Calculations on an O atom (bonded to 3 In; 3.29 Å from the defect) at an O vacancy (charge +2; the missing O was bonded to 4 In; nearest metals In at 2.1 Å, In at 2.3 Å, In at 2.7 Å, In at 2.9 Å and In at 3.2 Å) in amorphous indium gallium zinc oxide with an atomic ratio of In:Ga:Zn = 10:1:1 with LAK on r²SCAN geometries (remark: such values missed their lab check; a learned potential made the glass) yield a quadrupole coupling C_Q of ¹⁷O of 3.93 MHz.
Calculations on an O atom (bonded to 2 In, 1 Ga and 1 Zn; 2.86 Å from the defect) at interstitial H (charge -1; as H on metal; nearest metals Ga at 1.8 Å, In at 2.1 Å, Zn at 2.6 Å, Zn at 2.7 Å and In at 3.0 Å) in amorphous In-Ga-Zn oxide (In:Ga:Zn = 2:1:1) with r²SCAN (remark: such values missed their lab check; a learned potential made the glass; usually not the lowest form at this charge) yield a quadrupole coupling C_Q of ¹⁷O of 2.88 MHz and a field-gradient asymmetry η of 0.72.
Calculations on a surface Si atom (bonded to 4 Ni and Si, and to C of the adsorbate; 0.1 Å above the adsorbate-free surface's top heavy atom) beside intact adsorbed CO2 on bare NiSi(010), in the setting Pnma, whose b is the shortest axis (coverage 0.89 per nm²) with r²SCAN+rVV10 (remark: the thin slab distorts; the surface is metastable, as it has a lower form) yield a shortest bond length Si-Ni of 2.26 Å, a longest bond length Si-Ni of 2.44 Å, a bond length Si-Si of 2.54 Å and a bond length Si-C (to the adsorbate) of 1.97 Å.
With rev-vdW-DF2, we obtain for the reaction cyclo[CH(Si)CHCHCHCH]* → (Cp)* + Si* on Si-terminated tetragonal MoSi2(112) (remark: this method missed its lab check) an activation barrier from the adsorbed reactant of 0.45 eV.
With binary-encounter-Bethe (BEB) theory on Hartree-Fock orbitals with an ωB97M-V threshold, we obtain for gaseous SnF (name: tin monofluoride) a peak total electron-impact ionization cross section of 5.06 Å².
Calculations on gaseous WFCl2 (name: dichlorofluorotungsten) with ωB97M-V//ωB97X-D3(BJ) (remark: a ground state's spin is unsure) yield a change in the cation's energy on relaxing from the neutral's geometry of -0.39 eV and a change in the anion's energy on relaxing from the neutral's geometry of -0.14 eV.
Calculations on gaseous Te(OH) (name: hydroxotellurium) with ωB97M-V without VV10//ωB97X-D3(BJ) yield a dipole moment of 1.36 D.
Calculations on the gas-phase reaction RuO3 → RuO2 + O with PBE0-D3(BJ) yield a Ru-O distance to the leaving ligand in the reactant of 1.664 Å, a total Wiberg-Mayer bond order to the leaving ligand of 1.56, a relaxed force constant of the bond that breaks of 809 N/m, a Bader charge on the leaving ligand in the reactant of -0.64 e and an electronic dissociation energy to unrelaxed fragments of 467 kJ/mol.